Computed values

When Ag2In2TeSe3 [C2, monoclinic] is calculated with hybrid DFT (HSE06), the average bond length from In to its 4 closest atoms is 2.657 Å.